Si DB (Si_3 back-bonded) near SiO<sub>2</sub>/Si<sub>0.75</sub>Ge<sub>0.25</sub>(001), with Si<sub>0.75</sub>Ge<sub>0.25</sub> strained to Si, 0.8 Å into the Si0.75Ge0.25 from interface 2, total charge +1, reaction: Si-H → H in one of that atom's back bonds by r²SCAN (remark: one path at one site in one model; the products have a lower arrangement; only H's modes are counted; the same calculation in HSE06 missed its lab check) -> ZPE correction to the forward barrier (H) -0.055 eV, ZPE correction to the forward barrier (D) -0.039 eV, ZPE correction to the reverse activation energy (H) -0.021 eV, ZPE correction to the reverse activation energy (D) -0.015 eV, ZPE correction to the reaction energy (H) -0.033 eV, ZPE correction to the reaction energy (D) -0.024 eV
an O vacancy near the interface of SiO2 on Si(001), 5.9 Å into the amorphous SiO2 from interface 1, total charge 0, reaction: Si-Si + a free H atom → Si• + H-Si, or a bridge of H by r²SCAN (remark: one path at one site in one model; more than one step, with one saddle converged; r2SCAN's zero-point terms may not suit the hybrids; only H's modes are counted; not checked against measurements) -> ZPE correction to the forward barrier (H) 0.019 eV, ZPE correction to the forward barrier (D) 0.013 eV, ZPE correction to the reverse activation energy (H) -0.190 eV, ZPE correction to the reverse activation energy (D) -0.134 eV, ZPE correction to the reaction energy (H) 0.209 eV, ZPE correction to the reaction energy (D) 0.148 eV
threefold-coordinated Si atom with one dangling bond and three O neighbours, near the interface between SiO<sub>2</sub> and Si<sub>0.5</sub>Ge<sub>0.5</sub>(001) strained to the Si lattice, 3.6 Å into the amorphous SiO2 from interface 2, total charge 0, reaction: Si-H + HCl → Si-Cl + H2 by r²SCAN (remark: one path at one site in one model; the products have a lower arrangement; only H's modes are counted; not checked against measurements) -> ZPE correction to the forward barrier (H) -0.077 eV, ZPE correction to the forward barrier (D) -0.054 eV, ZPE correction to the reverse activation energy (H) -0.015 eV, ZPE correction to the reverse activation energy (D) -0.010 eV, ZPE correction to the reaction energy (H) -0.062 eV, ZPE correction to the reaction energy (D) -0.044 eV
near-interfacial oxygen vacancy in the Al<sub>2</sub>O<sub>3</sub>/In<sub>0.5</sub>Ga<sub>0.5</sub>As(110) system, 0.3 Å into the amorphous Al2O3 from interface 1, the upper (110) face of In0.5Ga0.5As against Al2O3, total charge 0, reaction: the O vacancy + H2 → 2 H on its cations by r²SCAN (remark: one path at one site in one model; only H's modes are counted; not checked against measurements) -> ZPE correction to the forward barrier (H) -0.036 eV, ZPE correction to the forward barrier (D) -0.026 eV, ZPE correction to the reverse activation energy (H) -0.084 eV, ZPE correction to the reverse activation energy (D) -0.060 eV, ZPE correction to the reaction energy (H) 0.048 eV, ZPE correction to the reaction energy (D) 0.034 eV